According to DFT (r2SCAN), an P atom occupying an Ti site in amorphous Ti₄₂Si₈N₅₀ (mean over sites) (remark: a learned potential made the glass) has a net atomic charge of P from Bader analysis of 1.92 e, a QTAIM atomic volume of P of 10.2 Å^3, an atomic magnetic moment of P of 0 μB and a d_min(P–X), X = any neighbouring atom of 1.68 Å.
At the DFT (r2SCAN) level, indium incorporated on the gallium sublattice (In_Ga) in 3C-GaP (charge 0, atom: P with 3 Ga at 2.35 Å and 1 In at 2.50 Å, 2.5 Å from the defect) shows a ground-state q_Bader(P) of -0.83 e and a shift in the QTAIM atomic charge of P from its value in the defect-free crystal of -0.03 e.
At the r2SCAN on r2SCAN+rVV10 geometries level, a P atom (bonded to 3 Cl, and to Ru of the surface) of intact adsorbed PCl3 on Ru(0001)-(2×2) with 0.25 ML of O in hcp sites (coverage 0.99 per nm²) (remark: at best metastable, as a reacted form is lower) shows a ground-state partial charge on P from Bader analysis of 1.56 e, a final-state Bader charge of P, including the core-hole charge of 0.64 e and a screening electrons gained by the adsorbate with the core hole (Bader count, which overstates charge transfer) of 1.00.
According to DFT (r2SCAN), a vacancy–phosphorus defect pair (V_In–P_In) in zinc-blende InP (space group F4̄3m) (charge -1, atom: P with 4 P at 2.18 to 2.26 Å, part of the defect) has a ground-state q_Bader(P) of 0.04 e and a shift in the QTAIM atomic charge of P from its value in the defect-free crystal of 0.86 e.
At the DFT (r2SCAN) level, interstitial P in Mo3Si (space group Pm-3n) (most stable site, P next to 1 Si and 3 Mo, host Si displaced off the lattice sites) shows a q_Bader(P) of -1.41 e and a volume of the P atom's Bader basin of 14.7 Å^3.
According to DFT (r2SCAN), a titanium–phosphorus defect pair (Ti_Si–P_Si) in beta-Si₃N₄ (charge +1, atom: P with 4 N at 1.62 to 1.67 Å, part of the defect) has a ground-state q_Bader(P) of 3.47 e.
At the DFT (r2SCAN) level, a sulfur–phosphorus defect pair (S_C–P_Si) in 4H-SiC (space group P6₃mc) (4H polytype, charge +1, on the Si site with 4 C at 1.88 to 1.89 Å and the C site with 4 Si at 1.88 to 1.90 Å, atom: P with 3 C at 1.81 Å and 3 Si at 2.47 to 2.48 Å, part of the defect) shows a ground-state q_Bader(P) of 1.35 e.